First-principles data

At the GGA-PBEsol level, the band of the O-H stretch of weakly hydrogen-bonded OH bonded to Hf and Si (one mode per cell) at the reacting site after the step B-O-H* + HfCl4 → B-O-HfCl3* + HCl (earlier: BCl3 binds at O-H and loses Cl as HCl, then H2O replaces the grafted group's Cl with OH, releasing HCl (twice)) on α-cristobalite SiO2(101) with 4.9 single silanols per nm² (1.6 nm² cell) (remark: such values missed their lab check in r2SCAN+rVV10; the product may have lower forms) shows a harmonic frequency of 3392 cm-1.